Calculated properties

| formula | symmetry | system | functional | work function [eV] |
|---|---|---|---|---|
| Ni4Au3(101) surface | I4/mmm, No. 139 | 8.2 Å film | r2SCAN | 4.85 |